Compound & Space group & System & Method & Remark & Result & measured \\
\hline
TaP4 & P4/mmm & (101) facet, film thickness 8.1 Å & PBEsol & - & average nearest-neighbor distance 2.247 Å; film thickness t from the outermost nuclear positions 6.361 Å; min. internuclear distance 2.122 Å & - \\
NbW3S3Se5 & Pm & - & LDA+SOC & - & N(E) within ~0.4 eV of EF 0.251 states/eV per atom & - \\
BeCd2SSe2 & Imm2 & (010) facet, film thickness 18.4 Å & PBEsol & - & electron affinity 4.27 eV & - \\
titanium nitride (TiN) & - & - & PBE & - & N(E) within ~0.2 eV of EF 0.409 states/eV per atom; ⟨vF⟩ 7.212 10⁵ m/s & - \\
ReAg2Cl6 & R-3 & - & rev-vdW-DF2 & - & calculated widest DOS gap near the Fermi level EF 0.515 eV; calculated E_gap (HOMO-LUMO) 0.515 eV & - \\
ordered SnSe0.75S1.25 & Cm & - & PBE+D3(BJ) & - & length of lattice vector a 12.92 Å; cell parameter along the b axis 7.466 Å; c 5.900 Å; ρ_calc 5.090 g/cm^3; average nearest-neighbor distance 2.623 Å; lattice parameter β (conventional cell) 90.35 deg & - \\
TiNi2AuZn2 & P4mm & (110) surface, 6.3 Å film & PBE & - & N(E) within ~0.2 eV of EF 0.665 states/eV per atom & - \\
Hf2ZrS4Te2 & C2/m & ultrathin sheet, thickness of 2 layers & PBE+D3(BJ) & doubtful: the gap is so narrow that the bands may be inverted & electron effective mass 0.39 m_0 & - \\
TiSi2-type titanium digermanide & - & (100) facet, film thickness 3.7 Å & r2SCAN & doubtful: it includes the strain energy of another functional's geometry & E_surf 1.45 J/m2 & - \\
WMoS3Se & P3m1 & - & HSE06 & - & calculated widest DOS gap near the Fermi level EF 1.242 eV; calculated E_gap (HOMO-LUMO) 1.242 eV & - \\
phenacite-type germanium nitride & - & (0001) facet, film thickness 6.2 Å & PBEsol & - & electron affinity 5.04 eV & - \\
Ga3Al4As4Sb3 & Cm & - & r2SCAN & - & calculated widest DOS gap near the Fermi level EF 0.931 eV; calculated E_gap (HOMO-LUMO) 0.931 eV & - \\
palladium (Pd) & - & (111) facet, film thickness 11.2 Å & optB86b-vdW & doubtful: it includes the strain energy of another functional's geometry & E_surf 1.75 J/m2 & Pd (fcc, Fm-3m): mean surface energy 2.1 J/m² \\
InAlAsSb & Pmm2 & neutral As-on-In antisite defect (AsIn), supercell size: 32 atoms, reference: pure elements & revPBE & doubtful: it includes the strain energy of another functional's geometry & formation energy E_f 1.22 eV & - \\
clinocervantite (antimony tetroxide) & - & (110) facet, film thickness 7.9 Å & r2SCAN & - & workfunction 6.55 eV & - \\
In2TeP & R-3m & Se-on-P substitution (SeP), 1 out of 7 & LAK & doubtful: it includes the strain energy of another functional's geometry & substitution energy -0.86 eV & - \\